First-principles data

1. V_O–N complex near the a-Al2O3/β-Ga2O3(-201) interface, 1.1 Å on the β-Ga2O3 side of interface 1: HSE (remark: one site in one model; not checked against measurements) passivation reaction energy (negative if exothermic) exchanging atoms with N2 molecules (Fermi level at mid-gap of β-Ga2O3) 0.88 eV, passivation reaction energy (negative if exothermic) from NH3, releasing 3/2 H2 (Fermi level at mid-gap of β-Ga2O3) 1.99 eV
2. O-deficient site (V_O) with added N close to the a-HfO2/a-SiO2 interface, d_int = 0.8 Å (in a-SiO2, from interface #1): HSE (remark: one site in one model; not checked against measurements) energy change on passivation, atoms exchanged with N2 molecules, Fermi level at midgap of amorphous HfO2 (negative if exothermic) -1.15 eV, passivation energy relative to NH3 less 3/2 H2, EF at midgap of amorphous HfO2 (negative if exothermic) -0.04 eV
3. O-deficient site (V_O) with added N close to the a-Al2O3/a-InGaZnO4 interface, d_int = 2.0 Å (in a-Al2O3, from interface #1): HISS (remark: one site in one model; a lower state of another sort isn't counted; a lower structure may be missing; the defect moves or rebonds away from this site; includes a wider rearrangement of the stack; an unsure charge correction; not checked against measurements) energy change on passivation, atoms exchanged with N2 molecules, Fermi level at midgap of amorphous InGaZnO4 (negative if exothermic) 0.18 eV, passivation energy relative to NH3 less 3/2 H2, EF at midgap of amorphous InGaZnO4 (negative if exothermic) 1.41 eV
4. O-deficient site (V_O) with added N close to the a-HfO2/a-InGa3Zn2O8 interface, d_int = 5.8 Å (in a-HfO2, from interface #1): HISS (remark: one site in one model; a lower structure may be missing; includes a wider rearrangement of the stack; not checked against measurements) energy change on passivation, atoms exchanged with N2 molecules, Fermi level at midgap of amorphous InGa3Zn2O8 (negative if exothermic) 0.43 eV, passivation energy relative to NH3 less 3/2 H2, EF at midgap of amorphous InGa3Zn2O8 (negative if exothermic) 1.65 eV
5. V_O + N near the interface of a-Al2O3 on bixbyite In2O3(001), 4.7 Å from interface 1, on the bixbyite In2O3 side: HISS (remark: one site in one model; the defect moves or rebonds away from this site; includes a wider rearrangement of the stack; not checked against measurements) reaction energy ΔE for passivation with a reservoir of N2 molecules and the Fermi level in the middle of the bixbyite In2O3 band gap (exothermic if ΔE < 0) 2.66 eV, passivation reaction energy (negative if exothermic) from NH3, releasing 3/2 H2 (Fermi level at mid-gap of bixbyite In2O3) 3.89 eV
6. O-deficient site (V_O) with added N close to the a-Al2O3/a-InGa3Zn2O8 interface, d_int = 0.4 Å (in a-Al2O3, from interface #2): HISS (remark: one site in one model; includes a wider rearrangement of the stack; a lower structure may be missing; the defect moves or rebonds away from this site; an unsure charge correction; not checked against measurements) energy change on passivation, atoms exchanged with N2 molecules, Fermi level at midgap of amorphous InGa3Zn2O8 (negative if exothermic) 0.69 eV